Simulation summary

| crystal | space group | case | experimental value | theory | calculated band gap [eV] |
|---|---|---|---|---|---|
| AlSb | F-43m | +3% biaxial strain in the (111) plane | unstrained AlSb (F-43m): band gap = 1.58 eV (indirect) | GW (G0W0 from PBE) | 1.13 |